DFT results

| Formula | Space group | Case | Theory | Remark | Result |
|---|---|---|---|---|---|
| Hf₂PtAu | P2₁/m, #11 | - | PET-OMAD-S (machine-learned potential) | - | mean atomic volume 18.8 A^3/atom |
| MgZn3O4 | I4/mmm | (100) surface, 4.3 Å film | PBEsol+D3(BJ) | - | valence band maximum below the vacuum level 4.77 eV |
| Fe₄Co₃NiB₄ | Amm2, #38 | neutral V_Co (next to 4 B, 4 Co, 4 Fe and 3 Ni), cell size N_atoms = 36 | HSE06 hybrid DFT | doubtful: the cells may be in different spin or electronic states, so their differences needn't come from the stated change | average DOS within approximately ±0.4 eV of the Fermi level 0.268 states/eV per atom; degree of spin polarisation around E_F -10.92 %; net μ_spin per cell 45.66 μB; highest spin magnetic moment among all atomic sites 2.975 μB |
| Ca₂RhIn₃ (101̄0) | P6₃/mmc, #194 | 10.2-Å-thick slab | r2SCAN meta-GGA | - | mean NN distance 2.960 Å; film thickness t from the outermost nuclear positions 8.778 Å; closest atom–atom distance 2.778 Å |